TbFe4Si2 (space group Pnnm); r2SCAN (remark: 4f moments left out); largest atomic magnetic moment: 2.59 μB; spontaneous magnetization: 1.07 T; magnitude of the spin polarisation P at the Fermi energy: 22 %; magnetic energy difference ΔE = E_other − E_FM (lowest-energy other order): 8 meV per magnetic atom
Ag2MgSiS4 (space group I-42m); derived from AMSET without the carriers' screening of phonons (r2SCAN's bands fitted to HSE06's, with spin-orbit coupling), and from the phonons' Boltzmann equation (r2SCAN); maximum n-type thermoelectric figure of merit at 900 K (κ_L scaled from 300 K): 0.65